First-principles data

Task: estimate the r2SCAN result for the recoil ejection of TiO from the surface of initially bare TiN(100), then modified (N replaced by 2 O: 1.4 per nm²) (kick along the outward normal to the group TiO as a whole, which has 4 Ti-N and 1 Ti-O bonds to the surface and whose Ti lies 1.65 Å below the highest atom, 0.71 nm² cell at 0 K).
Answer: pre-recoil average Bader net charge of the oxygen atoms bonded to it -1.39 e